* Ge2SeTe (Pmn21), [001]–[010] shear strain: +1.12%: rev-vdW-DF2 (remark: doubtful: the gap is so narrow that the bands may be inverted) conduction-band effective mass 0.29 m₀